(001)-oriented B1 PbS surface, 5.9 Å film by HSE06@PBE => theoretical smallest direct gap 2.105 eV; vs experimental value: bulk PbS (rocksalt, Fm-3m): smallest direct gap 0.41 eV (300 K, direct)
Ti$_{2}$Nb$_{2}$CN$_{3}$ in I4/mmm, #139 by GGA-PBEsol (remark: doubtful: it includes the strain energy of another functional's geometry) => formation energy -1.57 eV per atom
tetragonal CuI, sheet, 2 layers by GLLB-SC => electron effective mass 0.31 electron masses
(11$\bar{2}$0)-oriented CuPt-ordered In$_{2}$PAs surface, 8.4 Å film by PBE+D4 => ionization energy 5.04 eV
PtBi$_{2}$ in I4/mmm, #139, neutral platinum vacancy, 27-atom cell by GGA-PBEsol => density of states within about 0.4 eV of the Fermi level 0.413 states/eV per atom
(001)-oriented Sr$_{2}$CuO$_{4}$ surface in I4/mmm, #139, 6.1 Å film by SevenNet-l3i5 (machine-learned potential) => surface energy 0.46 J/m²
ScInGa$_{2}$Al$_{4}$P$_{8}$ in Pm, #6 by PET-OMat-S+D3(BJ) (machine-learned potential) => volume 21.4 Å³ per atom
AlB2-type ScB$_{2}$ by LDA (remark: doubtful: it includes the strain energy of another functional's geometry) => formation energy -0.92 eV per atom; vs experimental value: formation enthalpy -307 kJ/mol (AlB2 type, solution calorimetry)
(11$\bar{2}$0)-oriented Ga$_{2}$AlAs$_{2}$Sb surface in P3m1, #156, 8.3 Å film by PBE+D3(BJ) => electron affinity 3.97 eV
ScGaAlN3 in P3m1, S substituting for N (site 1 of 6), 5.56% S by PBE0 (remark: doubtful) => net spin moment of the cell 0.500 μB, largest spin moment on one atom 0.127 μB
Sb$_{4}$Se$_{3}$TeS$_{2}$ in Cm, #8 by r2SCAN+D4 => hole mass (harmonic mean over directions) 0.334 m_e
(110)-oriented TiMoN surface in I4$_{1}$md, #109, 4.4 Å film by GGA-PBEsol => work function 3.71 eV
TaC in P63mc, neutral Ta vacancy (site 2 of 2), 32-atom cell, Ta-rich by GGA-PBE => formation energy 3.95 eV
TaWS$_{2}$Se$_{2}$ in P$\bar{6}$m2, #187 by revTPSS (remark: doubtful) => density of states within about 0.4 eV of the Fermi level 0.363 states/eV per atom
In$_{6}$AsP$_{2}$Sb$_{3}$ in P31m, #157 by GGA-PBE => density 5.177 g/cm³, mean distance to the nearest neighbour 2.677 Å, lattice constant a 7.738 Å, lattice constant c 7.368 Å, mean distance from P to its 4 nearest neighbours 2.644 Å, mean distance from As to its 4 nearest neighbours 2.738 Å
HfSe$_{2}$ in P6$_{3}$/mmc, #194, sheet, 2 layers by PBE+D3(BJ) => ionization energy 6.07 eV
TaNbC in P3m1, #156 by WC => density of states within about 0.2 eV of the Fermi level 0.303 states/eV per atom
MoSSe in P-6m2, neutral S vacancy, 24-atom cell, from the pure elements by PBE+D2 (remark: doubtful: it includes the strain energy of another functional's geometry) => formation energy 3.31 eV
L10 CoPt in P4/mmm, (101) surface, 13.1 Å film by GGA-PBE => magnetic moment 1.15 μB per atom
Rb3Mn2Cl7 in I4/mmm, O substituting for Cl (site 3 of 3), 14.3% O by GGA-PBE (remark: doubtful) => largest spin moment on one atom 3.433 μB
AgNiCuAl in P4mm, (110) surface, 6.2 Å film by r²SCAN => theoretical band gap 0.00 eV
ThHf$_{2}$O$_{6}$ in P$\bar{3}$1m, #162, neutral hafnium self-interstitial, 27-atom cell by r²SCAN => net spin moment of the cell 2 μB
(110)-oriented Mo surface in Im$\bar{3}$m, #229, 15.7 Å film by WC => density of states within about 0.2 eV of the Fermi level 0.791 states/eV per atom
WMoTe$_{4}$ in Pmma, #51 by rVV10 => lattice constant a 14.23 Å, lattice constant b 3.599 Å, lattice constant c 6.234 Å, density 8.218 g/cm³, mean distance to the nearest neighbour 2.766 Å, mean spacing of the layers 7.116 Å